First-principles data

Formula; Symmetry; System; Functional; Remark; Result
Ti3TaNb2GeSi2; Amm2; -; HSE06; -; density of states within about 0.4 eV of the Fermi level 0.560 states/eV per atom
Zr2IrCo; R-3m; +1.5% shear strain between [110] and [001]; PBEsol; -; "density of states within about 0.4 eV of the Fermi level 0.756 states/eV per atom; largest spin moment on one atom 1.127 μB; energy relative to the unstrained cell 0.699 meV/atom; shear stress 0.861 GPa"
Ga2AlN2Sb; P6_3mc; at 0.5 gigapascals; r2SCAN+D3(BJ); doubtful; density of states within about 0.4 eV of the Fermi level 0.180 states/eV per atom
chromium molybdenum boride CrMoB8; Pmn2_1; at 8 gigapascals; PBEsol; -; density of states within about 0.4 eV of the Fermi level 0.104 states/eV per atom